Calculations on Li diffusion along the Σ5(310)[001] STGB in fcc Rh with DFT (r2SCAN) (remark: this method missed its lab check) yield a relative stability of substitutional Li (energy above the lowest-energy Li state there) of 0.00 eV, an energy of the Li–vacancy complex on Rh sites above the most stable Li configuration there of 1.27 eV and a relative energy of the Li interstitial or interstitialcy, referenced to the most stable Li state there of 0.38 eV.